DFT results

formula; symmetry; case; method; result
rhombohedral ordered Al2CSe0.5S0.5(0001) surface; R3m, no. 160; -; r2SCAN meta-GGA; surface energy per unit area 0.03 J m-2
tetragonal Mn-Ni-Zn compound MnNi6Zn; P4/mmm, no. 123; j: 0.2, double counting: fixed, bands: pbesol, kelvin: 600; PBEsol+DMFT at 600 K with J = 0.2 eV and a fixed double counting; magnetic-ion PDOS normalized to the total DOS at the poorer DMFT gap edge (0 when the gap is absent or determined by a wide band) 0.00 %